Simulation summary

GaLaZn (Pnma), species: N2 by r²SCAN -> energy given off on taking up N2 4.69 eV per molecule, mass that the first step takes up as N2 1.7 %